Simulation summary

HfAl2O5 in the amorphous state, one Kr atom; transition-state theory on r²SCAN on r²SCAN+rVV10 geometries (remark: not checked against measurements; a learned potential made the glass; uncertain by an order of magnitude or more; a real film may be far more permeable; in some cells one of the path's saddles is unconfirmed, so the barrier may be too low, or a lower path may be missing); log10 permeability in mol/(m s Pa) at 25 °C (dilute-gas limit, median of 5 cells): -133.4; log10 permeability in mol/(m s Pa) at 200 °C (dilute-gas limit, median of 5 cells): -89.5; log10 permeability in mol/(m s Pa) at 400 °C (dilute-gas limit, median of 5 cells): -67.3